Simulation summary

Calculations on AgO [I41/a] (+3% biaxial strain in the (100) plane, other dimensions held) with DFT-PBEsol yield an E_strain of 10.73 meV per atom and an average in-plane normal stress (+ tensile, − compressive) of 4.469 GPa.
With DFT-PBE, we obtain for tetragonal Ba2O6SnTi [P4/mmm, no. 123] ((001) plane strained biaxially by +1.5%) an E_strain of 5.043 meV per atom and an average in-plane normal stress (+ tensile, − compressive) of 3.978 GPa.
Calculations on tetragonal BiO2 [P4_2/mnm, no. 136] (under uniaxial strain of +3.6% in the [001] direction) with PET-OMat-S (machine-learned potential) yield an E_strain of 9.283 meV per atom and a stress along the uniaxial loading direction (positive for tension) of 5.187 GPa.
With PET-MAD-S 1.6 (machine-learned potential), we obtain for GeSi2 [P-3m1] (+2.4% uniaxial strain along [1-100], other dimensions held) an E_strain of 5.702 meV per atom and a stress along the uniaxial loading direction (positive for tension) of 3.565 GPa.
Calculations on tetragonal ordered In0.5Al0.5P [P-4m2, no. 115] ((001) plane strained biaxially by +1%) with GFN1-xTB (tight binding) yield an E_strain of 1.204 meV per atom and an average in-plane normal stress (+ tensile, − compressive) of 0.797 GPa.
Calculations on InGaAl2As2Sb2 [Pm] (+2.4% biaxial strain in the (001) plane) with SevenNet-l3i5 (machine-learned potential) yield an E_strain of 8.420 meV per atom and an average in-plane normal stress (+ tensile, − compressive) of 1.950 GPa.
With DFT-PBE, we obtain for pyrochlore Bi2O7Sn2 (under uniaxial strain of -1% in the [001] direction) an E_strain of 0.955 meV per atom and a stress along the uniaxial loading direction (positive for tension) of -1.952 GPa.
With PET-OMat-S (machine-learned potential), we obtain for tetragonal Cl5CsSn2 [I4/mcm, no. 140] ((001) plane strained biaxially by +1%) an E_strain of 0.464 meV per atom and an average in-plane normal stress (+ tensile, − compressive) of 0.220 GPa.
Calculations on GaAlP2 [P-4m2] (+1.5% biaxial strain in the (001) plane) with GFN1-xTB (tight binding) yield an E_strain of 2.896 meV per atom and an average in-plane normal stress (+ tensile, − compressive) of 1.416 GPa.
With MACE-MPA-0 (machine-learned potential), we obtain for rhombohedral ordered Ge0.75Si0.25O2 [R-3, no. 148] ((0001) plane strained biaxially by +1.2%) an E_strain of 4.052 meV per atom and an average in-plane normal stress (+ tensile, − compressive) of 6.108 GPa.
With PET-OMat-S (machine-learned potential), we obtain for orthorhombic Ge2N2O [Cmc2_1, no. 36] (under uniaxial strain of +1.2% in the [001] direction) an E_strain of 1.488 meV per atom and a stress along the uniaxial loading direction (positive for tension) of 2.557 GPa.
Calculations on tetragonal Al4AsP2Sb [P-42m, no. 111] (under uniaxial strain of -1.2% in the [110] direction) with GFN1-xTB (tight binding) yield an E_strain of 0.808 meV per atom and a stress along the uniaxial loading direction (positive for tension) of -1.043 GPa.
Calculations on hexagonal CuO [P6_3/mmc, no. 194] ((0001) biaxial strain, ε∥ = +3%, ε⊥ = 0) with PBE+D3(BJ) yield an E_strain of 30.58 meV per atom and an average in-plane normal stress (+ tensile, − compressive) of 11.79 GPa.
Calculations on monoclinic MgO6Zn5 [Cm, no. 8] ((001) plane strained biaxially by +0.8%) with rigid-ion Morse (force field) yield an E_strain of 0.761 meV per atom and an average in-plane normal stress (+ tensile, − compressive) of 1.297 GPa.
Calculations on rhombohedral ordered In0.8Al0.2P [R3m, no. 160] ((10-10) plane strained biaxially by -1.2%) with PET-OMat-S (machine-learned potential) yield an E_strain of 2.715 meV per atom and an average in-plane normal stress (+ tensile, − compressive) of -1.471 GPa.
With PET-OMat-S (machine-learned potential), we obtain for HfTaFe4 [P63mc] (+1.5% biaxial strain in the (0001) plane, other dimensions held) an E_strain of 4.906 meV per atom and an average in-plane normal stress (+ tensile, − compressive) of 4.084 GPa.